Calculated properties

With r²SCAN, we obtain for ZrIrBi in F-43m (at a temperature of 300 K) a 50% thermal conductivity accumulation frequency at 100 nm grain size of 70 cm⁻¹ and a 90% thermal conductivity accumulation frequency at 100 nm grain size of 132 cm⁻¹.
With r²SCAN, we obtain for Sr4CaF10 in I4/m (at 300 K) a 50% thermal conductivity accumulation frequency at 100 nm grain size of 80 cm⁻¹ and a 90% thermal conductivity accumulation frequency at 100 nm grain size of 231 cm⁻¹.
With r²SCAN, we obtain for Na4UO5 in I4/m (at a temperature of 600 K) a 50% thermal conductivity accumulation frequency at 100 nm grain size of 72 cm⁻¹ and a 90% thermal conductivity accumulation frequency at 100 nm grain size of 494 cm⁻¹.
With r²SCAN+rVV10, we obtain for NaAcS2 in I41/amd (at 300 K) a 50% thermal conductivity accumulation frequency at 100 nm grain size of 47 cm⁻¹ and a 90% thermal conductivity accumulation frequency at 100 nm grain size of 185 cm⁻¹.
Calculations on Mg6SnO8 in Fm-3m (at 300 K) with r²SCAN yield a 50% thermal conductivity accumulation frequency at 100 nm grain size of 123 cm⁻¹ and a 90% thermal conductivity accumulation frequency at 100 nm grain size of 330 cm⁻¹.
With r²SCAN, we obtain for Ca3Ga2N4 in C2/m (at a temperature of 600 K) a 50% thermal conductivity accumulation frequency at 100 nm grain size of 103 cm⁻¹ and a 90% thermal conductivity accumulation frequency at 100 nm grain size of 295 cm⁻¹.
With r²SCAN+U, we obtain for CoPtRuO6 in P-31c (at a temperature of 300 K) a 50% thermal conductivity accumulation frequency at 100 nm grain size of 88 cm⁻¹ and a 90% thermal conductivity accumulation frequency at 100 nm grain size of 206 cm⁻¹.
Calculations on RbSmO2 in R-3m (at a temperature of 300 K) with r²SCAN yield a 50% thermal conductivity accumulation frequency at 100 nm grain size of 91 cm⁻¹ and a 90% thermal conductivity accumulation frequency at 100 nm grain size of 178 cm⁻¹.
Calculations on GaCrTeO6 in P42nm (at a temperature of 300 K) with r²SCAN+U yield a 50% thermal conductivity accumulation frequency at 100 nm grain size of 126 cm⁻¹ and a 90% thermal conductivity accumulation frequency at 100 nm grain size of 256 cm⁻¹.
With r²SCAN, we obtain for Ba2Pt3O8 in R-3m (at 600 K) a 50% thermal conductivity accumulation frequency at 100 nm grain size of 75 cm⁻¹ and a 90% thermal conductivity accumulation frequency at 100 nm grain size of 223 cm⁻¹.
Calculations on marcasite ruthenium diphosphide (at a temperature of 600 K) with r²SCAN yield a 50% thermal conductivity accumulation frequency at 100 nm grain size of 155 cm⁻¹ and a 90% thermal conductivity accumulation frequency at 100 nm grain size of 312 cm⁻¹.
Calculations on Ba4BiSbO in I4mm (at 600 K) with r²SCAN+rVV10 yield a 50% thermal conductivity accumulation frequency at 100 nm grain size of 36 cm⁻¹ and a 90% thermal conductivity accumulation frequency at 100 nm grain size of 132 cm⁻¹.
Calculations on manganic fluoride in C2/c (at a temperature of 600 K) with r²SCAN+U yield a 50% thermal conductivity accumulation frequency at 100 nm grain size of 83 cm⁻¹ and a 90% thermal conductivity accumulation frequency at 100 nm grain size of 330 cm⁻¹.
With r²SCAN+rVV10, we obtain for Ba3Si2P4 in C2/c (at a temperature of 300 K) a 50% thermal conductivity accumulation frequency at 100 nm grain size of 54 cm⁻¹ and a 90% thermal conductivity accumulation frequency at 100 nm grain size of 166 cm⁻¹.
With r²SCAN+rVV10, we obtain for KGe3As3 in Pnma (at a temperature of 600 K) a 50% thermal conductivity accumulation frequency at 100 nm grain size of 52 cm⁻¹ and a 90% thermal conductivity accumulation frequency at 100 nm grain size of 119 cm⁻¹.
With r²SCAN, we obtain for K2Ni3S4 in Fddd (at 300 K) a 50% thermal conductivity accumulation frequency at 100 nm grain size of 71 cm⁻¹ and a 90% thermal conductivity accumulation frequency at 100 nm grain size of 186 cm⁻¹.
With r²SCAN+rVV10, we obtain for ordered Mg0.5Cd0.5Se0.5S0.5 in R3m (at a temperature of 300 K) a 50% thermal conductivity accumulation frequency at 100 nm grain size of 77 cm⁻¹ and a 90% thermal conductivity accumulation frequency at 100 nm grain size of 167 cm⁻¹.
Calculations on Pt3Si in C2/m (at 300 K) with r²SCAN yield a 50% thermal conductivity accumulation frequency at 100 nm grain size of 60 cm⁻¹ and a 90% thermal conductivity accumulation frequency at 100 nm grain size of 132 cm⁻¹.
With r²SCAN, we obtain for NiPt(CN)6 in Fm-3m (at 300 K) a 50% thermal conductivity accumulation frequency at 100 nm grain size of 70 cm⁻¹ and a 90% thermal conductivity accumulation frequency at 100 nm grain size of 172 cm⁻¹.
With r²SCAN+rVV10, we obtain for Sr3Ga2Sb4 in C2/c (at a temperature of 300 K) a 50% thermal conductivity accumulation frequency at 100 nm grain size of 39 cm⁻¹ and a 90% thermal conductivity accumulation frequency at 100 nm grain size of 103 cm⁻¹.
With r²SCAN+rVV10, we obtain for BaMg2Bi2 in P-3m1 (at 600 K) a 50% thermal conductivity accumulation frequency at 100 nm grain size of 51 cm⁻¹ and a 90% thermal conductivity accumulation frequency at 100 nm grain size of 75 cm⁻¹.
With r²SCAN+rVV10, we obtain for Sr5CaSe6 in C2/m (at a temperature of 600 K) a 50% thermal conductivity accumulation frequency at 100 nm grain size of 71 cm⁻¹ and a 90% thermal conductivity accumulation frequency at 100 nm grain size of 116 cm⁻¹.
With r²SCAN, we obtain for Al2CrS4 in P-1 (at a temperature of 300 K) a 50% thermal conductivity accumulation frequency at 100 nm grain size of 132 cm⁻¹ and a 90% thermal conductivity accumulation frequency at 100 nm grain size of 297 cm⁻¹.
Calculations on Li3LaAs2 in P-3m1 (at a temperature of 600 K) with r²SCAN yield a 50% thermal conductivity accumulation frequency at 100 nm grain size of 61 cm⁻¹ and a 90% thermal conductivity accumulation frequency at 100 nm grain size of 134 cm⁻¹.